## amorphous HfO2 with 6.7 F per nm², reaction [C2H6N]* + MoCl5 → Cl* + [C2H6N]MoCl4 at a full inhibitor layer of (dimethylamino)trimethylsilane (bound by SiMe3(NMe2) + F* → C2H6N* + SiC3H9F; 2.5 per nm²), 1.19 nm² cell, gas at 10 Pa
transition-state theory on optB88-vdW//r2SCAN+rVV10 results
remark: not checked against measurements; an unconfirmed saddle; in the adsorbed product the ligand only bridges to the surface; one patch of a glass that a learned potential made; other bonds change too; the slab has a lower form; with estimated vibrations
log10 of the net rate per site in s⁻¹ at 250 °C, ignoring competing reactions: -1.1
log10 of the net rate per site in s⁻¹ at 400 °C, ignoring competing reactions: -1.2
log10 of the net rate per site in s⁻¹ at 550 °C, ignoring competing reactions: -1.2

## amorphous SiO2 with 4.1 F per nm², (1-ethyl-1,4-cyclohexadiene)(ethylbenzene)ruthenium adsorbed, 1.45 nm² cell, gas at 10 Pa
transition-state theory on rev-vdW-DF2//r2SCAN+rVV10 results
remark: not checked against measurements; crowded by its periodic images; one patch of a glass that a learned potential made; the slab has a lower form
log10(equilibrium coverage) of the molecularly adsorbed species at 250 °C, as a fraction of sites and with reactions neglected: -8.1

## clean TiN(100) surface, reaction Ru(tmm)(CO)3 → Ru(tmm)(CO)2* + CO* (Ru(tmm)(CO)3 = tricarbonyl(trimethylenemethane)ruthenium) at a full inhibitor layer of imidazole (bound by imidazole → C3H3N2* + ½ H2; 3.9 per nm²), less one molecule per cell,, 1.78 nm² cell
optB88-vdW//r2SCAN+rVV10 results
remark: not checked against measurements; the inhibitors move aside, over an unknown barrier
ΔE$_{rxn}$ (separated reactants → adsorbed products): -1.06 eV

## 0.25 ML O(hcp)/Ru(0001) in the (2×2) phase, reaction MoO2Cl2 → MoO2Cl* + Cl* at a full inhibitor layer of aniline (bound by aniline → C6H6N* + ½ H2; 4.0 per nm²), 1.76 nm² cell, gas at 10 Pa
transition-state theory on r2SCAN+rVV10 results
remark: not checked against measurements; from a constrained structure, not a true saddle; the inhibitors move aside, over an unknown barrier; the product can fall back, so it assumes a further step that takes 1 s; the top may be a constrained point on the way into the layer; with estimated vibrations
log10 of the net rate per site in s⁻¹ at 250 °C, ignoring competing reactions: -14.6
log10 of the net rate per site in s⁻¹ at 400 °C, ignoring competing reactions: -14.3
log10 of the net rate per site in s⁻¹ at 550 °C, ignoring competing reactions: -14.1

## clean tungsten (110) surface, reaction MoO2(acac)2 → C10H13MoO6* + H* (by C-H scission; MoO2(acac)2 = bis(acetylacetonato)dioxomolybdenum) at a full inhibitor layer of acetic acid (bound by AcOH → C2H3O2* + ½ H2; 7.4 per nm²), less one molecule per cell,, 1.48 nm² cell, gas at 10 Pa
transition-state theory on r2SCAN+rVV10 results
remark: not checked against measurements; a product has no bond to the surface, and might desorb; assumes that the H is carried off; with estimated vibrations
log10 of the net rate per site in s⁻¹ at 150 °C, ignoring competing reactions: -13.0
log10 of the net rate per site in s⁻¹ at 250 °C, ignoring competing reactions: -11.7
log10 of the net rate per site in s⁻¹ at 350 °C, ignoring competing reactions: -10.7